Compound & System & Functional & Remark & s-orbital spin population in the atom's PAW sphere [electrons] \\
\hline
amorphous InGaZnO4 of low density (4.75 g/cm³) & H atom (neighbours Ga at 1.57 Å (which has 3 O), In at 2.17 Å (5 O); nearest O at 2.54 and 2.72 Å) at an O vacancy with one H 3.6 Å away (charge 0; as H on metal; the missing O was bonded to 1 In, 2 Ga and 1 Zn; the metals nearest to the vacant site are Ga at 1.8 Å, Zn at 2.7 Å, Ga at 3.0 Å, Ga at 3.4 Å and Ga at 3.7 Å) & HSE06 on r2SCAN geometries & a learned potential made the glass; this form is never the stable one in HSE06 & 0.002 \\